Calculated properties

Calculations on GaAl₃B₂N₆ [P3m1, No. 156] with PET-MAD-S 1.6 (machine-learned potential) yield a volume of 9.1 Å³/atom.

With SevenNet-l3i5 (machine-learned potential), we obtain for AlB2-type NbB₂ [P6/mmm, No. 191] a volume of 9.4 Å³/atom.